Computed values

formula; case; method; Sb–O(ligand) bond length [Å]; Sb–O(hydroxo) bond length [Å]
aqueous [Sb(H3SiO4)(OH)2]; "trigonal pyramidal, singlet, ligand bound by 1 O, protonated at O ×3; ligand, in any protonation state: silicate"; B3LYP-D4/C-PCM with no outer waters; 2.020; 2.024